Simulation summary

* the reaction MoO2(acac)2(g) + 1/3 (CH3)2NNH2(g) → Mo(s) + 1/3 CH3NCH2(g) + 11/3 CH3CHO(g) + 1/3 HCN(g) + 7/3 CO(g), acac: acetylacetonate: r²SCAN+rVV10//rev-vdW-DF2 (remark: this method missed its lab check, putting depositions too far uphill) ΔE_elec of reaction 7.03 eV, reaction free energy at 200 °C with each gas at 1 bar 2.25 eV, reaction free energy at 300 °C with each gas at 1 bar 1.35 eV, reaction free energy at 400 °C with each gas at 1 bar 0.47 eV